Calculations on Al3BAs4 (Cm) with GFN1-xTB (tight binding) yield a compression modulus of 80 GPa. Calculations on a (11-20)-oriented rhombohedral Zr2ZnN surface (R-3m) (6.5 Å film) with vdW-DF-cx yield a DOS within ~0.2 eV of EF of 0.722 states/eV per atom. With DFT-HSE06, we obtain for a (110)-oriented monoclinic Mg2Zn3Al2 surface (C2/m) (11.1 Å film) an E_vac − EF of 3.62 eV. With DFT (LDA), we obtain for tetragonal V4Al3 (I4/mmm) (remark: doubtful: it includes the strain energy of another functional's geometry) a heat of formation of -0.20 eV/atom. With GFN1-xTB (tight binding), we obtain for As substituting for C (site 1 of 3) in SnSi5C3Ge3 (Pmm2) (1 in 12) a DOS within ~0.4 eV of EF of 0.106 states/eV per atom. Calculations on Pb substituting for In in Mg2RuIn (P63/mmc) (1 in 8) with DFT-HSE06 yield a DOS within ~0.4 eV of EF of 0.422 states/eV per atom. Calculations on AlGaP2Te4Se4 (P1) with DFT-r2SCAN yield a Debye temperature (elastic) of 172.3 K. With DFT (LDA), we obtain for Ti5Pd2NiSi8 (Pm) a DOS within ~0.4 eV of EF of 0.479 states/eV per atom. Calculations on tetragonal Sr4GeS5 (I4) with DFT-HSE06 yield a lattice constant a of 9.401 Å and a c of 5.999 Å. With DFT (LDA), we obtain for orthorhombic Zr2VN3 (Immm) a DOS within ~0.2 eV of EF of 0.558 states/eV per atom, an electron spin polarization in an energy window around EF of 22.83 % and a largest atomic spin magnetic moment of 0.799 μB. With DFT-PBEsol, we obtain for monoclinic TiAl5 (C2/m) a volume of 16.0 Å3/atom. With DFT-HSE06, we obtain for a neutral Si-on-Au antisite defect (SiAu) in hexagonal SrAuSi (P6_3/mmc) (24-atom cell) (remark: doubtful) a DOS within ~0.4 eV of EF of 0.312 states/eV per atom. With DFT-HSE06, we obtain for the (100) surface of MgTl2SiTe4 (I-42m) (12.5 Å film) a computed VBM–CBM gap of 1.36 eV. Calculations on a (110)-oriented tetragonal AgZnTe2 surface (I-42d) (8.8 Å film) with DFT-HSE06 yield an E_vac − EF of 5.64 eV. With rSCAN, we obtain for a (110)-oriented tetragonal FeGaAl surface (I4mm) (10.7 Å film) a total magnetic moment per atom of 0.58 Bohr magnetons per atom. Calculations on a Fe-for-vanadium substitution (Fe_V) (next to 3 Ge and 7 Si) in orthorhombic V2Mo2Ge3Si5 (Amm2) (1 in 6) with DFT-PBEsol yield a substitution energy of 0.86 eV. With DFT-HSE06, we obtain for monoclinic La2AlInSe4 (Pm) a volume of 25.6 Å3/atom. Calculations on a (100)-oriented tetragonal Nb7Mo surface (I4/mmm) (11.5 Å film) with optB88-vdW (remark: doubtful: it includes the strain energy of another functional's geometry) yield an E_surf of 2.36 J/m^2. Calculations on a (110)-oriented cubic TaCoCuAl surface (F-43m) (6.3 Å film) with DFT-r2SCAN yield an E_surf of 2.26 J/m^2. Calculations on the (10-10) surface of Mn2Ge (P-62m) (22.3 Å film) with DFT-PBEsol yield an E_surf of 2.03 J/m^2. With r2SCAN+D3(BJ), we obtain for an O-for-F substitution (OF) (site 2 of 6) in a sheet of ZnBi2F12 (8.33% O) an E_vac − E_VBM of 10.21 eV. Calculations on a (110)-oriented cubic Cs2RbFeF6 surface (Fm-3m) (6.5 Å film) with DFT-PBEsol yield an E_vac − E_VBM of 4.94 eV. With DFT-HSE06, we obtain for a (010)-oriented monoclinic ordered Sc2S0.5Te2.5 surface (C2/m) (7.8 Å film) (remark: doubtful: it includes the strain energy of another functional's geometry) an E_surf of 0.49 J/m^2. Calculations on a (110)-oriented tetragonal V2Pd3 surface (I4/mmm) (7.6 Å film) with DFT (LDA) yield a total magnetic moment per atom of 0.32 Bohr magnetons per atom. With LC-ωPBE, we obtain for triclinic NbV3O10 (P1) a computed VBM–CBM gap of 8.35 eV. Calculations on a (100)-oriented tetragonal Ru2CuAl3 surface (P4/nmm) (4.2 Å film) with DFT-PBEsol yield a DOS within ~0.2 eV of EF of 0.762 states/eV per atom. With vdW-DF2, we obtain for Mn substituting for Cr in NiCr2Te4 (I41/amd) (1 in 8) a DOS within ~0.4 eV of EF of 0.548 states/eV per atom, an electron spin polarization in an energy window around EF of 18.74 %, a M_tot per cell of 20.81 μB and a largest atomic spin magnetic moment of 3.266 μB. With DFT-PBEsol, we obtain for a (110)-oriented tetragonal CrMn2Co surface (P4/mmm) (8.1 Å film) (remark: doubtful) a DOS within ~0.2 eV of EF of 0.899 states/eV per atom, an electron spin polarization in an energy window around EF of -0.89 % and a largest atomic spin magnetic moment of 2.831 μB. With DFT-r2SCAN, we obtain for the (100) surface of Sc5Co2In4 (Pbam) (11.2 Å film) a DOS within ~0.2 eV of EF of 0.626 states/eV per atom. Calculations on the (10-10) surface of IrRh2CoAl4 (R-3m) (6.0 Å film) with DFT-PBEsol yield an E_surf of 2.54 J/m^2. Calculations on a neutral Zr vacancy (VZr) (14-fold site) in triclinic ScZr4N (P-1) (36-atom cell, from the pure elements) with PET-OMAD-S (machine-learned potential) yield an energy of formation of 3.32 eV. With MS0, we obtain for a (010)-oriented orthorhombic ScHf3Pt2 surface (Pmc2_1) (8.1 Å film) (remark: doubtful: it includes the strain energy of another functional's geometry) an E_surf of 2.06 J/m^2.